DFT results

PET-OMAD-S+D3(BJ) (machine-learned potential) predicts that Al2As6BGaIn2 [P1, triclinic] (Cm chemical order, 50% hetero-pairs) has an energy relative to the Cm order with 30% unlike pairs of -0.688 meV/atom.